First-principles data

According to PBEsol, hexagonal Si₃Sb₄ (#176) has a heat of formation of 0.39 eV atom⁻¹.
At the PBE+D3(BJ) level, orthorhombic PbGeO₃ (#63) shows a heat of formation of -1.38 eV atom⁻¹.
According to PBE+U, rhombohedral Sr₄VO₆ (#167) has a heat of formation of -2.99 eV atom⁻¹.
According to PBEsol, trigonal WGeC₂ (#156) (remark: doubtful: it includes the strain energy of another functional's geometry) has a heat of formation of 0.61 eV atom⁻¹.
At the MACE-MPA-0+D3(BJ) (machine-learned potential) level, HfZrSn2O8 (Cmm2) shows a heat of formation of -2.75 eV atom⁻¹.
According to PET-OMat-S (machine-learned potential), FeNi3 (Cmmm) has a heat of formation of -0.04 eV atom⁻¹.
According to r2SCAN, monoclinic VW₂MoSi₈ (#10) has a heat of formation of -0.37 eV atom⁻¹.
At the PBEsol level, rhombohedral ordered NiGe₀.₂₅Si₀.₇₅ (#146) (remark: doubtful: it includes the strain energy of another functional's geometry) shows a heat of formation of -0.41 eV atom⁻¹.
At the PET-MAD-S 1.6 (machine-learned potential) level, monoclinic Y₆ScInN₈ (#10) shows a heat of formation of -1.76 eV atom⁻¹.
At the WC level, LaYTaNbO8 (P2) (remark: doubtful: it includes the strain energy of another functional's geometry) shows a heat of formation of -3.27 eV atom⁻¹.
According to PBE+D3(BJ), rhombohedral PTaC₂ (#160) has a heat of formation of 0.33 eV atom⁻¹.
According to PET-OMat-S (machine-learned potential), Mg5HgSTe5 (Cm) has a heat of formation of -0.82 eV atom⁻¹.
According to PBE, monoclinic ordered ZrS₁.₇₅Se₀.₂₅ (#6) (remark: doubtful: it includes the strain energy of another functional's geometry) has a heat of formation of -1.51 eV atom⁻¹.
At the PBEsol level, trigonal Ga₅AlSb₆ (#157) shows a heat of formation of -0.11 eV atom⁻¹.
At the LAK level, hexagonal ZrSe (#194) shows a heat of formation of -1.28 eV atom⁻¹.
At the PBEsol level, trigonal HfZrTiO₆ (#156) shows a heat of formation of -3.34 eV atom⁻¹.